First-principles data

Crystal	Symmetry	System	Functional	Remark	Result	experiment
In2AlN3	P3m1	+2% biaxial strain in (0001), no Poisson relaxation	AM05	-	mean electron mass 0.06 m_e	-
NbTa2ReS8	P3m1	-	PBE+D3(BJ)	-	density 6.755 g/cm³; mean distance to the nearest neighbour 2.444 Å; lattice constant a 3.284 Å; lattice constant c 23.62 Å; mean distance from the Ta site to its 6 nearest neighbours 2.462 Å	-
WMoS4	P-6m2	at 4 GPa	PBE+D3(BJ)	without LO-TO splitting	top optical phonon 477 cm-1	-
Ni3Ag3Al2	R3m	at 20 GPa	PBEsol	-	volume 12.3 Å³/atom	-
AgLi3H8N4	I-4	+1.5% equibiaxial strain in (001)	revTPSS	doubtful	hole mass (harmonic mean over directions) 2.551 m_e	-
Ba2LaRuO6	R-3	-	r2SCAN	-	net moment 0.30 μB/atom	-
CoAl	Pmm2	-2.25% uniaxial strain along [001], other dimensions held	EAM (force field)	doubtful: it relaxed to a cell whose proportions differ from the given one's by over 8%	energy relative to the unstrained cell 3.319 meV/atom; uniaxial stress, positive in tension -4.106 GPa	-
ordered PbTe0.5S0.5	R-3m	+3% equibiaxial strain in (0001)	PBE	-	volume 31.8 Å³/atom	-
BaLiAgGeSe4	I-4	+3% axial strain in the [001] direction	PBEsol	-	energy relative to the unstrained cell 1.916 meV/atom; uniaxial stress, positive in tension 0.780 GPa	-
LaLuSc2O6	R3	-	PW91	-	mean electron mass 1.59 m_e	-
CoNi2Cu2	R-3m	-	PET-OMat-S (machine-learned potential)	-	energy of formation 0.01 eV/atom	-
cubic perovskite KNbO3	-	+3% biaxial strain in (001), no Poisson relaxation	PBE	-	mean distance to the nearest neighbour 2.212 Å; shortest distance from O to its first shell of neighbours 2.013 Å; longest distance from O to its first shell of neighbours 2.073 Å	-
IrCo3Si4	R3	-	PBE	-	volume 11.6 Å³/atom	-
AlB5N4As2	P3m1	same cell size and shape as AlB5N4P2	rVV10	-	density of states within about 0.4 eV of the Fermi level 0.297 states/eV per atom	-
SrCeO3	P3m1	-1.5% equibiaxial strain in (0001)	PBE	-	lattice constant a 3.804 Å; lattice constant c 6.178 Å; density 5.915 g/cm³; mean distance to the nearest neighbour 2.302 Å; shortest distance from Ce to its first shell of neighbours 2.163 Å; longest distance from Ce to its first shell of neighbours 2.547 Å	unstrained SrCeO3 (orthorhombic perovskite, Pnma): density = 5.81 g/cm³ (298 K, theoretical density from lattice parameters, X-ray diffraction)
LiMg7	P-6m2	+1% equibiaxial strain in (0001)	PBEsol	-	volume 22.4 Å³/atom	-